{"compound": "gaseous [V(NHMe)4]2", "method": "r2SCAN-D4//PBE0-D3(BJ)", "remark": "a ground state's spin is unsure", "energy of the triplet relative to the singlet [kJ mol⁻¹]": 0.8}
{"compound": "amorphous In-Zn mixed oxide with a molar In-to-Zn ratio of 1:1", "system": "In atom (with a share of the trapped electrons; neighbours O at 2.04, 2.42 and 2.43 Å; H at 2.35 Å; nearest metal In at 2.82 Å; 2.22 Å from the defect) at an O vacancy holding one H (charge -1; as H on metal; the missing O was bonded to 1 In and 3 Zn; nearest metals Zn at 1.8 Å, Zn at 2.1 Å, In at 2.2 Å, Zn at 2.4 Å and Zn at 3.3 Å)", "method": "HSE06 on r2SCAN geometries", "remark": "such values missed their lab check, which had only other elements; a learned potential made the glass; it may ionize in a larger cell; metals trap two of the electrons, and in HSE06 such forms are almost never as stable as charge +1", "C_Q(¹¹⁵In) [MHz]": -552, "electric-field-gradient (EFG) asymmetry η": 0.45}
{"compound": "polar tetragonal (P4mm) BaTiO3(001) slab between the (001) faces of two short-circuited platinum electrodes", "system": "9 cation planes thick, ending in BaO, fcc Pt strained to fit the film, abrupt single-domain model, at the interface that the polarization points away from", "method": "r2SCAN+rVV10", "remark": "not checked against measurements", "surface density of contacts between the film's O and the electrode's Pt [per nm²]": 6.4, "shortest contact distance between film O and electrode Pt atoms [angstrom]": 2.08, "mean interfacial bond length between film O and electrode Pt [angstrom]": 2.08, "surface density of contacts between the film's Ba and the electrode's Pt [per nm²]": 31.8, "shortest contact distance between film Ba and electrode Pt atoms [angstrom]": 2.90, "mean interfacial bond length between film Ba and electrode Pt [angstrom]": 3.57}
{"compound": "Si(111) with a full layer of H, one on each top Si atom", "system": "etch step (*Si)2SiF2 + HF(g) + HF(g) → (*Si)SiF3 + *SiH + HF(g) (HF breaking the Si-Si back bond, with a second HF as the proton's relay; once the site has reacted with 1 HF), 1.15 nm² cell", "method": "r2SCAN+rVV10", "remark": "this method missed its lab check on barriers", "E(TS) − E(adsorbed state) [eV]": 1.37, "transition state energy with respect to the separated reactants [eV]": 0.62, "reverse activation energy from the adsorbed products [eV]": 2.11}
{"compound": "IGZO (InGaZnO4)", "space_group": "P2/m, #10", "system": "Sn_In-Al_Ga associate, Ga and Zn ordered in rows, charge +1, on the In site with 6 O at 2.17 to 2.23 Å", "method": "r2SCAN", "Bader charge of one Ga atom 3.7 Å from the defect center [e]": 1.93, "In Bader charge averaged over 2 atoms located 3.8 Å from the center of the defect [e]": 1.94, "Bader charge of one O atom 3.8 Å from the defect center [e]": -1.30, "Bader charge of one Ga atom 4.1 Å from the defect center [e]": 1.93, "Zn Bader charge averaged over 2 atoms located 4.8 Å from the center of the defect [e]": 1.33}
{"compound": "cerium-doped HfO2 in the polar Pca2_1 phase, Ce on 3.12% of cation sites", "system": "stress-free, one quasi-random Hf31CeO64 cell", "method": "HSE06", "remark": "not checked against measurements", "arithmetic mean of the Voigt and Reuss bulk moduli [GPa]": 220, "Hill-averaged shear modulus [GPa]": 117}
{"compound": "bcc Mo(110) / about 10 Å of melt-quenched TaN / fcc Cu(111) junction", "system": "the lowest in energy of 3 small samples, listed from the bottom up, matched at 11:14 surface cells, strained by up to 1.7%, each crystal's close-packed rows turned from the last one's by 4°", "method": "r2SCAN", "remark": "a learned potential made the glass", "⟨q_Bader⟩ of interlayer N [e]": -1.68, "⟨q_Bader⟩ of interlayer Ta [e]": 1.68}
{"compound": "cyclo[CH2CH2CHCHCH]* dissociation to CpH* and H* over Ni/Si-terminated NiSi(111)", "method": "harmonic transition-state theory on RPBE//rev-vdW-DF2", "decadic logarithm of the forward rate coefficient in s⁻¹ at 200 °C": -1.5, "decadic logarithm of the forward rate coefficient in s⁻¹ at 300 °C": 1.0, "decadic logarithm of the forward rate coefficient in s⁻¹ at 400 °C": 2.8, "log10 of the backward rate constant in site⁻¹ s⁻¹ at 300 °C and unit coverages": 4.3}
{"compound": "gas-phase reaction AlMe2(NMe2) → AlHMe2 + MeN=CH2", "method": "transition-state theory on ωB97M-V//PBE0-D3(BJ)", "remark": "not checked against measurements; the saddle lies below the separated products", "lg(k∞/s⁻¹) at T = 200 °C": -5.1, "lg(k∞/s⁻¹) at T = 300 °C": -1.9, "lg(k∞/s⁻¹) at T = 400 °C": 0.4}
{"compound": "the reaction MoHCp2* → MoCp2* + H* on Mo/N-terminated β-Mo2N(001)", "method": "RPBE//rev-vdW-DF2", "remark": "this method puts whole depositions too far uphill", "ΔE_rxn (species adsorbed separately) [eV]": -0.24}
{"compound": "reaction MoBr* + H* → Mo* + HBr* on Si-terminated Mo5Si3(110)", "method": "harmonic transition-state theory on RPBE//rev-vdW-DF2", "remark": "the saddle is mainly another motion than the bond's breaking", "log10(k_f/s⁻¹) at 200 °C, per site at unit coverages": -9.3, "log10(k_f/s⁻¹) at 300 °C, per site at unit coverages": -5.0, "log10(k_f/s⁻¹) at 400 °C, per site at unit coverages": -2.0, "log10 of the backward rate constant in site⁻¹ s⁻¹ at 300 °C and unit coverages": 13.1}
{"compound": "S vacancy near the interface of amorphous SiO2 on monolayer MoS2", "system": "1.5 Å into the monolayer MoS2 from interface 2, at a site bonded to 3 Mo", "method": "HSE06+D3(BJ)", "remark": "one site in one model; the defect moves or rebonds away from this site; not converged with the cell's size; this method missed its lab check", "vertical level above valence band of monolayer MoS2 (charge +1 to 0) [eV]": 0.42, "relaxation energy after the vertical transition from charge +1 to 0 [eV]": 0.23, "total mass-weighted displacement, +1/0 [amu^½ Å]": 7.3}
{"compound": "the reaction CH3N(CH2)CH2C(CH2)O* → CH2N(CH2)CH2C(CH2)O* + H* on Cu(111)", "method": "optB88-vdW//rev-vdW-DF2", "remark": "the same calculation in rev-vdW-DF2 missed its lab check", "activation energy from the adsorbed reactant [eV]": 0.96}
{"compound": "a-InGaZnO (In:Ga:Zn = 4:1:1)", "system": "O atom (bonded to 2 In and 1 Ga; 3.14 Å from the defect) at interstitial H (charge +1; as a hydroxyl; nearest metals In at 2.4 Å, In at 2.8 Å, In at 2.8 Å, In at 2.9 Å and Ga at 3.0 Å)", "method": "LAK on r2SCAN geometries", "remark": "such values missed their lab check; a learned potential made the glass", "electric quadrupole coupling constant C_Q of the O-17 nucleus [MHz]": 4.93}
{"compound": "hydrated C2H2O2S²⁻ ion in solution", "system": "singlet; ligand, in any protonation state: thioglycolate", "method": "B3LYP-D4/C-PCM with 12 explicit outer waters", "average number of hydrogen bonds donated to outer-sphere water molecules": 0.0, "avg. no. of H-bonds accepted from outer H₂O": 8.7}
{"compound": "amorphous sp²-bonded BN", "system": "one Xe atom, at one cell's bottleneck, in a ring of 8 B and 8 N atoms, centred 2.3 Å from the nearest atom of the undisturbed glass, closest contact Xe to B 2.69 Å", "method": "r2SCAN+rVV10", "remark": "not checked against measurements; the glass is a bond-switching model", "gas permeation barrier, taken as the maximum insertion energy along the easiest path through the glass with respect to the free gas [eV]": 4.32, "overall diffusion barrier along the optimal minimum-energy path (MEP) through the glass, referenced to the lowest-energy site [eV]": 3.55, "permeation-barrier zero-point correction ΔE_ZPE [eV]": 0.02}